Simulation summary

| Formula | System | Functional | Remark | Result |
|---|---|---|---|---|
| aqueous-phase H₂SO₅ oxidation of the Si(SiH₃)₃-SiH₃ cluster model of Si at its Si-Si bond | 3 more explicit waters, c(etchant) = 1 mol/L, etchant preassembled, oxidation in one step | ωB97M-V/SMD//B3LYP-D4 | this method missed its lab check | gas-phase electronic term ΔE‡_gas of the Gibbs energy of activation at 25 °C 189.4 kJ mol⁻¹; solvation contribution to the Gibbs free energy of activation (implicit solvent, 25 °C) -106.9 kJ mol⁻¹; vibrational zero-point term in the activation Gibbs energy at T = 25 °C -4.1 kJ mol⁻¹; thermal correction to ΔH‡ at 25 °C (ZPE not included) 0.4 kJ mol⁻¹; ΔG‡ − ΔH‡ at 25 °C (entropic term, −TΔS‡) 54.0 kJ mol⁻¹ |
| Ti-N bond-breaking reaction in wet etching of an oxidized titanium nitride surface (modeled as the cluster Ti(OH)₃-NHTi(OH)₃) by aqueous H₂PO₄⁻ | 3 additional explicit water molecules, 1 M etchant, pathway in which the metal first binds the incoming group | ωB97M-V/SMD//B3LYP-D4 | this method missed its lab check; a lower path may exist; another path, with a much lower barrier, may be taken instead; the metal has fewer neighbors than in many solids, so may react far more easily than its film; the metal may hold too few waters; ωB97M-V's barriers on metals are below measured ones; forms with a further bridge, which can be much lower, were left out | gas-phase electronic term ΔE‡_gas of the Gibbs energy of activation at 25 °C 4.3 kJ mol⁻¹; solvation contribution to the Gibbs free energy of activation (implicit solvent, 25 °C) 49.8 kJ mol⁻¹; vibrational zero-point term in the activation Gibbs energy at T = 25 °C -12.2 kJ mol⁻¹; thermal correction to ΔH‡ at 25 °C (ZPE not included) 2.7 kJ mol⁻¹; ΔG‡ − ΔH‡ at 25 °C (entropic term, −TΔS‡) -8.4 kJ mol⁻¹ |
| the aqueous cleavage of the Si-N bond of Si(OPO(OH)2)(OH)2-NHSiH3 (a cluster model of nitride in phosphoric acid) by HF with HCl | 3 further explicit waters, etchant at 1 mol/L, its parts already together, associative path | ωB97M-V/SMD//B3LYP-D4 | this method missed its lab check; ωB97M-V's Si-N barriers are far below those from measured etch rates | gas-phase electronic term ΔE‡_gas of the Gibbs energy of activation at 25 °C 25.4 kJ mol⁻¹; solvation contribution to the Gibbs free energy of activation (implicit solvent, 25 °C) -0.3 kJ mol⁻¹; vibrational zero-point term in the activation Gibbs energy at T = 25 °C -4.8 kJ mol⁻¹; thermal correction to ΔH‡ at 25 °C (ZPE not included) 0.1 kJ mol⁻¹; ΔG‡ − ΔH‡ at 25 °C (entropic term, −TΔS‡) -1.1 kJ mol⁻¹ |
| the aqueous cleavage of the Ge-O bond of GeH(GeH3)2-OH (a cluster model of germanium) by F⁻ | 3 further explicit waters, etchant at 1 mol/L, associative path | ωB97M-V/SMD//B3LYP-D4 | this method missed its lab check | gas-phase electronic term ΔE‡_gas of the Gibbs energy of activation at 25 °C -20.0 kJ mol⁻¹; solvation contribution to the Gibbs free energy of activation (implicit solvent, 25 °C) 48.1 kJ mol⁻¹; vibrational zero-point term in the activation Gibbs energy at T = 25 °C -2.0 kJ mol⁻¹; thermal correction to ΔH‡ at 25 °C (ZPE not included) -3.2 kJ mol⁻¹ |
| Si-Si bond cleavage in SiF₃-SiH₂OH (a cluster model of silicon) by F⁻ in aqueous solution | extra explicit waters: 3, etchant: 1 M, mechanism: associative | ωB97M-V/SMD//B3LYP-D4 | this method missed its lab check | gas-phase electronic term ΔE‡_gas of the Gibbs energy of activation at 25 °C 106.7 kJ mol⁻¹; solvation contribution to the Gibbs free energy of activation (implicit solvent, 25 °C) -32.0 kJ mol⁻¹; vibrational zero-point term in the activation Gibbs energy at T = 25 °C 0.3 kJ mol⁻¹; thermal correction to ΔH‡ at 25 °C (ZPE not included) -4.9 kJ mol⁻¹; ΔG‡ − ΔH‡ at 25 °C (entropic term, −TΔS‡) 9.7 kJ mol⁻¹ |
| oxidation of the Ge–H bond in the SiGe cluster model Ge(GeH₃)(SiH₃)₂–H by HO₂⁻ in water | 3 additional explicit water molecules, 1 M etchant, single-step oxidation | ωB97M-V/SMD//B3LYP-D4 | this method missed its lab check; probably too high, as this functional overestimates saddles with a long O-O bond; ωB97M-V's barriers for Ge and SiGe are far above those from measured etch rates | gas-phase electronic term ΔE‡_gas of the Gibbs energy of activation at 25 °C 64.3 kJ mol⁻¹; solvation contribution to the Gibbs free energy of activation (implicit solvent, 25 °C) 19.9 kJ mol⁻¹; vibrational zero-point term in the activation Gibbs energy at T = 25 °C -3.9 kJ mol⁻¹; thermal correction to ΔH‡ at 25 °C (ZPE not included) 2.8 kJ mol⁻¹; ΔG‡ − ΔH‡ at 25 °C (entropic term, −TΔS‡) 47.1 kJ mol⁻¹ |
| B(OH)₂-OSi(OH)₃ + F⁻ reaction in water (B-O cleavage, borosilicate glass cluster model) | extra explicit waters: 6, etchant: 1 M, mechanism: associative | ωB97M-V/SMD//B3LYP-D4 | this method missed its lab check | gas-phase electronic term ΔE‡_gas of the Gibbs energy of activation at 25 °C 49.4 kJ mol⁻¹; solvation contribution to the Gibbs free energy of activation (implicit solvent, 25 °C) 15.1 kJ mol⁻¹; vibrational zero-point term in the activation Gibbs energy at T = 25 °C -6.1 kJ mol⁻¹; thermal correction to ΔH‡ at 25 °C (ZPE not included) 0.8 kJ mol⁻¹; ΔG‡ − ΔH‡ at 25 °C (entropic term, −TΔS‡) -2.7 kJ mol⁻¹ |
| the aqueous cleavage of the Ti-N bond of Ti(OH)3-NHTi(OH)3 (a cluster model of the oxidised surface of a nitride of Ti) by NH3 | 3 further explicit waters, etchant at 1 mol/L, a path on which the metal first binds the new group | ωB97M-V/SMD//B3LYP-D4 | this method missed its lab check; the metal has fewer neighbors than in many solids, so may react far more easily than its film; the metal may hold too few waters; ωB97M-V's barriers on metals are below measured ones; forms with a further bridge, which can be much lower, were left out | gas-phase electronic term ΔE‡_gas of the Gibbs energy of activation at 25 °C -15.8 kJ mol⁻¹; solvation contribution to the Gibbs free energy of activation (implicit solvent, 25 °C) 43.3 kJ mol⁻¹; vibrational zero-point term in the activation Gibbs energy at T = 25 °C -4.0 kJ mol⁻¹; thermal correction to ΔH‡ at 25 °C (ZPE not included) -0.7 kJ mol⁻¹; ΔG‡ − ΔH‡ at 25 °C (entropic term, −TΔS‡) 1.9 kJ mol⁻¹ |